First-principles data

1. Ra2LaCu2TaO8 in P4/mmm: r2SCAN+U shortest Ta–O distance 1.96 Å, shortest Cu–O distance 2.01 Å, shortest La–O distance 2.53 Å, shortest Ra–O distance 2.86 Å